DFT results

Compound; Symmetry; Method; E_form [eV per atom]
Ca₂ReN₃; Cmc2₁; PBE; -0.71